{"compound": "atom of arsenic inserted among 4 Ti and 3 Si neighbours in a void of the amorphous Ti0.50Si0.50 contact film on Si (sample no. 23, site no. 1)", "method": "r2SCAN", "volume added by the dopant [Å³]": 6.45, "energy left once the dopant is taken out [eV]": 0.00098, "volume change left once the dopant is taken out, in size [Å³]": 0.064}
{"compound": "Ge migration along O-Si⁴⁺-O in a-SiO2 under -10.0% strain (model A, around site 9, Si-O-Si angles 123° and 127°)", "method": "r2SCAN (CP2K, relaxed, arrangements: 3)", "formation energy relative to the atom in crystalline Si [eV]": 4.45}
{"compound": "Σ19(331) grain boundary in Rh, second form, with O for its tight atom", "method": "r2SCAN", "segregation energy per defect [eV]": -1.35, "boundary energy [J/m²]": 0.0300, "excess volume [Å]": 0.710}
{"compound": "B for Si in plane 4 (site 2, with 2 Ge and 2 Si as neighbours) at a contact of amorphous Ti0.62(Si,Ge)0.38 on Si0.5Ge0.5, sample 1", "method": "HSE06 + spin-orbit coupling", "segregation energy from the bulk [eV]": -0.35, "shift of the electron barrier [eV]": 0.747}